| Crystal | Space group | System | Method | Nearest-neighbor K-As distance (charge state -2) [Å] | Displacement of K from the lattice site in charge state -2 [Å] |
|---|---|---|---|---|---|
| Al8SbAs7 | F-43m | K on Al's site, an ordered alloy, on the 16e site with 4 As neighbours at a mean 2.48 Å | DD-RSH-CAM | 2.93 | 0.71 |